1. Cd₂Mg₅Se₇ (cadmium magnesium selenide) (R3m): mTASK hole mass (harmonic mean over directions) 0.591 m_e
2. CsRbH4P2 (Pm): PBEsol static permittivity 7
3. thortveitite-type indium germanate, +1% (001) biaxial strain: r2SCAN0 calculated band gap 4.9 eV; vs expt.: unstrained In2Ge2O7 (C2/m): band gap 4.43 eV
4. Y-Rh-Ag compound Y₃Rh₂Ag (P4/mmm): MACE-MPA-0 (machine-learned potential) shear modulus (Hill average) 30.78 GPa, Young's modulus (Hill average) 81.92 GPa, elastic constant C11 127.1 GPa, elastic constant C12 64.09 GPa, elastic constant C13 58.38 GPa, elastic constant C33 112.6 GPa
5. SrCoSi (strontium cobalt silicide) (P4/nmm): PBEsol resistivity times mean free path, ρλ (in the basal plane) 20.40 10⁻¹⁶ Ω m², resistivity times mean free path, ρλ (along c) 16.54 10⁻¹⁶ Ω m², Poisson's ratio (Hill average) 0.197, longitudinal speed of sound in a polycrystal 4.332 km/s, transverse speed of sound in a polycrystal 2.662 km/s, elastic Debye temperature 312.7 K
6. Ca2ThS4 (Cmmm): r²SCAN mean electron mass 0.65 m_e
7. scandium digermanide (Cmcm), -1% (001) biaxial strain: r²SCAN lattice constant a 3.835 Å, lattice constant b 14.88 Å, lattice constant c 3.811 Å, density 5.811 g/cm³, mean distance to the nearest neighbour 2.677 Å, shortest distance from Sc to its first shell of neighbours 2.789 Å
8. Fe₆MnPdB₄ (iron manganese palladium boride) (Amm2): BEEF-vdW net moment 1.2 μB/atom
9. Y-Rh-Pd compound Y₄Rh₃Pd (P4/mmm): rMS-RPBEl volume 20 Å³/atom
10. K₂RbLaI₆ (potassium rubidium lanthanum iodide) (R3): PBEsol (remark: doubtful) mean electron mass 3.15 m_e
11. KVBrCl₅ (Imm2): PET-MAD-S 1.6 (machine-learned potential) shear modulus (Hill average) 9.16 GPa, Young's modulus (Hill average) 21.61 GPa, highest zone-centre vibration of the computed cell 349.8 cm⁻¹, Poisson's ratio (Hill average) 0.180, longitudinal speed of sound in a polycrystal 3.079 km/s, transverse speed of sound in a polycrystal 1.923 km/s
12. Sr-Cd-Zn-In compound SrCdZn₂In (Imm2): r2SCAN+SOC density of states within about 0.2 eV of the Fermi level 0.436 states/eV per atom
13. PtCu3 (Pmmm): MS1 density of states within about 0.2 eV of the Fermi level 0.356 states/eV per atom, mean Fermi velocity 6.639 10⁵ m/s
14. Na₂LaBiTe₄ (sodium lanthanum bismuth telluride) (P2/m): PBEsol static permittivity 27
15. SmOsGe₃ (samarium osmium germanide) (I4mm): HSE06 calculated band gap 0.0 eV
16. AlSb (F-43m), +2.4% biaxial strain in the (110) plane: HSE06 calculated band gap 1.5 eV; vs expt.: unstrained AlSb (sphalerite, F-43m): band gap 1.58 eV (300 K, indirect)
17. 3R-MoS2 (R3m), +1% uniaxial strain along [1-100]: rVV10 energy relative to the unstrained cell 0.996 meV/atom, uniaxial stress, positive in tension 1.837 GPa
18. Ru-Pd compound Ru₇Pd (Im3̄m): r²SCAN density 12.02 g/cm³, mean distance to the nearest neighbour 2.633 Å, lattice constant a 6.080 Å, mean distance from the Ru site to its 8 nearest neighbours 2.633 Å
19. B2 ZrZn: OFR2 (remark: doubtful) mean Fermi velocity 2.686 10⁵ m/s, Drude plasma energy (mean over directions) 1.769 eV
20. Zr-Au-Ag compound ZrAuAg₂ (I4̄m2): HSE06 calculated band gap 0.0 eV
21. Rh2In2Sn (P-3m1), +3% biaxial strain in the (0001) plane: SevenNet-l3i5 (machine-learned potential) volume 21 Å³/atom
22. H₃BOF₄ (P1̄), external pressure of 4.5 GPa: HSE06+D3(BJ) calculated smallest direct gap 10.85 eV
23. Cs₂Ni₂CoS₄ (cesium nickel cobalt sulfide) (Fmmm): PBEsol net moment 0.1 μB/atom
24. ordered Cs₁.₅Rb₀.₅Te (P4̄m2), -1.5% (001) biaxial strain: HSE06 volume 57 Å³/atom
25. BaMgYWO₆ (Cm): r²SCAN density 6.620 g/cm³, mean distance to the nearest neighbour 2.069 Å, lattice constant a 9.595 Å, lattice constant b 5.990 Å, lattice constant c 5.627 Å, β of the conventional cell 124.6 °
26. Ge2STe (Cm), +0.5% biaxial strain in the (001) plane: HSE06 calculated band gap 0.9 eV
27. Rb₂NaCaF₆ (rubidium sodium calcium fluoride) (Fm3̄m), external pressure of 6 GPa: optB88-vdW volume 16 Å³/atom
28. PdSiGe (Pmn2₁): PBEsol density of states within about 0.2 eV of the Fermi level 0.342 states/eV per atom, shear modulus (Hill average) 50.65 GPa, Young's modulus (Hill average) 134.3 GPa, Poisson's ratio (Hill average) 0.326, longitudinal speed of sound in a polycrystal 5.298 km/s, transverse speed of sound in a polycrystal 2.692 km/s
29. Cs₃ClBr₂ (P3̄m1): r²SCAN calculated band gap 5.0 eV
30. Ti-Ir compound TiIr₇ (Fm3̄m), +2% (001) biaxial strain: PBEsol volume 14 Å³/atom
31. Y-Pt-Pd compound Y₂PtPd (Fm3̄m): MS2 volume 21 Å³/atom
32. BaAuInGe2 (I-4m2): PBEsol resistivity times mean free path, ρλ (along c) 39.78 10⁻¹⁶ Ω m²